* ScRuPdAl (F4̄3m, No. 216): r2SCAN meta-GGA reflectivity at 450 nm 42 %, reflectivity at 550 nm 45 %, reflectivity at 633 nm 47 %, reflectivity at 650 nm 48 %
* orthorhombic perovskite ZnGeO₃: r2SCAN meta-GGA electron effective mass 0.26 m_0